Simulation summary

| formula | symmetry | case | functional | remark | result |
|---|---|---|---|---|---|
| gas-phase formation of NbBr₄I and AlBrI₂ from NbBr₅ and AlI₃ via ligand exchange | - | - | CCSD(T)//ωB97X-D3(BJ) | not checked against measurements | heat of reaction ΔH at 298 K -6.2 kJ/mol |
| one cobalt atom on free-standing graphene with a six-atom hole (one ring) whose 6 rim atoms each carry one fluorine atom | - | - | HSE06+rVV10 on r2SCAN+rVV10 geometries | the same calculation in r2SCAN+rVV10 missed its lab check; a lower state that displaces an atom of the sheet isn't counted | E_ads at the most favorable site, referenced to the isolated atom, positive for binding 0.38 eV; ΔE at the most stable site, relative to an adatom on the defect-free sheet -0.11 eV |
| HfZrO4 | Pc | vacancy of Hf next to a vacancy of O, polar orthorhombic phase, Hf and Zr in alternate (001) planes, charge -3, spin 1/2, on the O site with 2 Hf and 1 Zr at a mean 2.11 Å, about C1 symmetry, nucleus: Hf with 6 O at 2.02 to 2.23 Å, 3.54 Å from the atom with the most spin | PBEsol on HSE06 geometries | - | local spin population from Voronoi analysis 0.195 electrons |
| N_O in W(001)/o-Hf₀.₅Zr₀.₅O₂/W(001) | - | in orthorhombic Hf₀.₅Zr₀.₅O₂, 9.0 Å from the outermost electrode plane at interface 2, site coordinated by 1 Hf and 2 Zr, 7.5×10¹³ cm⁻² | DFT-r2SCAN | one site in one model; includes a wider rearrangement of the stack; not checked against measurements | E_f at the electrode's E_F (N₂ and O₂ molecule references) 3.48 eV |
| PbTiO₃ crystallized in a perovskite lattice | - | P4mm film in (001) orientation, strained -3% along both in-plane directions, a ≤ b in the pseudocubic basis | DFT (LDA) | not checked against measurements; functionals give different forms of the perovskite cell; the cell is polar, so this may be a frozen ferroelectric's response | ionic polarization calculated from formal charges 63.5 μC/cm² |
| vacant O site near the boundary between a nitrided SiO₂ film and the polar faces of the 4H polytype of SiC | - | 3.0 Å into the amorphous SiO₂ film, measured from interface 1 (Si-polar (0001) surface of 4H-SiC in contact with nitrided SiO₂), site with 2-fold coordination to Si | DFT-r2SCAN | one site in one model; a metastable level in HSE06; a lower state of another sort isn't counted; the same calculation in HSE06 missed its lab check | position of the +2/+1 charge transition level relative to the valence-band maximum of 4H-SiC 0.76 eV |
| hexagonal SnHgSr | P6₃mc | r2SCAN-relaxed structure | HSE06 + Boltzmann transport with a constant relaxation time | the same calculation in r2SCAN missed its lab check on Hall coefficients for a constant mean free path; its Fermi surface is small, so slight doping could change this greatly | ordinary Hall coefficient R_0 at 295 K in a weak field parallel to a (negative for electron-like carriers) -15.3 ×10⁻¹⁰ m³/C; low-field ordinary Hall coefficient R_H at 295 K for B ∥ c -275 ×10⁻¹⁰ m³/C; orientation-averaged normal Hall coefficient at 295 K (low field, negative for n-type conduction) -102 ×10⁻¹⁰ m³/C |
| wurtzite Al0.75Sc0.25N with Ca on 6.25% of the cation sites and compensating vacancies on 2.08% of the N sites | - | stress-free, one quasi-random Al33Sc12Ca3N47 cell | DFT-r2SCAN | the same calculation in HSE06 missed its lab check | calculated band gap (counting any defect levels) 2.53 eV |